First-principles data

## cadmium telluride, tellurium on the cadmium site, charge 0, atom: Cd with 4 Te at 2.76 to 2.88 Å, 4.6 Å from the defect
PBEsol ΔSCF on r2SCAN geometries results
remark: such values missed their lab check, which had only other elements
Cd 3d core-level binding energy shift from the defect-free crystal: -0.17 eV